{"formula": "NbGe", "sg": "P213", "case": "(001) surface, 10.2 Å film", "xc": "r2SCAN meta-GGA", "WF [eV]": 4.08}
{"formula": "Sn3Ge2", "sg": "F222, no. 22", "case": "Sb on the Sn site (site 2 of 3), site fraction 1/18", "xc": "DFT-LDA", "remark": "doubtful: it includes the strain energy of another functional's geometry", "substitution energy [eV]": 0.51}